r²SCAN gives ordered ZrGe0.25Sn0.75 (No. 215) (remark: without LO-TO splitting) a highest phonon wavenumber at q = 0 (without LO–TO splitting) of 214 cm⁻¹.

BEEF-vdW predicts that Ag5Ge (No. 12) has a formation enthalpy of 0.1 eV per atom.

vdW-DF3-opt1 predicts that zinc-blende ZnS (F-43m) (+2% uniaxial strain along [001]) has a strain-induced change in total energy of 1.176 meV atom⁻¹ and a uniaxial tensile stress (negative in compression) of 1.184 GPa.

r²SCAN predicts that LaAu4In2 (No. 139) has an intrinsic resistivity at 300 K of 26 micro-ohm cm.

GGA-PBEsol predicts that V3Ru (No. 71) has a density of electronic states g(E) within roughly 0.2 eV on either side of the Fermi level of 0.647 states/eV per atom and a mean carrier speed at the Fermi energy of 4.476 10⁵ m/s.

PBEsol on HSE06 bands+SOC predicts that ordered CaS0.5Se0.5 (No. 123) (-1.5% biaxial strain in the (001) plane) has a directionally averaged electron mobility at 300 K of 73.65 cm²/Vs, a 300 K electron mobility averaged within the strain plane of 74.95 cm²/Vs, a μ_n (300 K, normal to strain plane) of 71.06 cm²/Vs, a directionally averaged hole mobility at 300 K of 42.17 cm²/Vs, a μ_p (∥ strained plane, avg., 300 K) of 48.55 cm²/Vs and a hole mobility perpendicular to the strained plane at 300 K of 29.41 cm²/Vs.

HSE gives MgZn4SSe4 (No. 160) an average volume per atom of 23 Å³ per atom.

r²SCAN gives NbAu2Ag (P4/mmm) a density of electronic states g(E) within roughly 0.2 eV on either side of the Fermi level of 0.599 states/eV per atom, a mean carrier speed at the Fermi energy of 5.491 10⁵ m/s, an unscreened plasma energy averaged over polarisation directions of 6.290 eV, an intraband plasma frequency ω_p (E ∥ ab) of 6.922 eV, a bare c-axis plasma frequency ω_p,c of 4.782 eV and a direction-averaged ρλ of 8.905 10⁻¹⁶ Ω m².

PET-OMAD-S (machine-learned potential) predicts that YZrF6 (No. 225) (+1.5% uniaxial strain along [110], other dimensions held) has a min. optical phonon freq. at Γ (imag. as negative) of 50.15 cm⁻¹.

HSE gives Al2Se3 (No. 167) a formation enthalpy of -0.9 eV per atom. In the lab, Al2Se3 (phase not stated) shows a formation enthalpy of -135 kcal/mol, or -1.17 eV/atom (298 K).

r²SCAN gives TaAlIr3 (No. 63) a crystal density of 17.47 g/cm^3, a ⟨d_NN⟩ of 2.639 angstrom, a cell parameter a of 4.060 angstrom, a b-axis length of 18.12 angstrom, a unit cell dimension c of 4.055 angstrom and an average Ir-site bond length (first coordination sphere) of 2.870 angstrom.

PET-MAD-S 1.6+D3(BJ) (machine-learned potential) predicts that BiSbTe5 (No. 8) (-1% uniaxial strain along [010]) has an average volume per atom of 37 Å³ per atom.

PET-OMat-S (machine-learned potential) predicts that ZrSe2 (Pbca) has an average volume per atom of 23 Å³ per atom.

r²SCAN predicts that Hf2Te (No. 139) has a crystal density of 12.31 g/cm^3, a ⟨d_NN⟩ of 3.055 angstrom, a cell parameter a of 3.701 angstrom, a unit cell dimension c of 9.544 angstrom and a mean bond length between the Hf site and its 10 nearest neighbours of 3.088 angstrom.

PET-OMAD-S (machine-learned potential) gives ZrAuMg4 (No. 191) (remark: without LO-TO splitting) a highest phonon wavenumber at q = 0 (without LO–TO splitting) of 328 cm⁻¹.

HISS predicts that SrSb2HfO6 (No. 146) (remark: doubtful) has an elastic stiffness c13 of 38.35 GPa, an elastic stiffness c33 of 64.53 GPa, an elastic stiffness c44 of 15.25 GPa, a Poisson's ratio (Voigt–Reuss–Hill average) of 0.352, a speed of sound (longitudinal, polycrystalline) of 4.046 km s⁻¹ and a polycrystalline transverse sound velocity of 1.935 km s⁻¹.